Calculated properties

r2SCAN meta-GGA gives an O atom (bonded to 3 In; 3.96 Å from the defect) at interstitial H (charge -1; as H on metal; nearest metals In at 1.9 Å, In at 2.0 Å, Zn at 2.7 Å, Ga at 2.9 Å and In at 3.4 Å) in amorphous In-Ga-Zn oxide (In:Ga:Zn = 3:1:1) (remark: such values missed their lab check; a learned potential made the glass; usually not the lowest form at this charge) a ¹⁷O quadrupole coupling constant (C_Q) of 5.45 MHz and an EFG asymmetry parameter η of 0.29.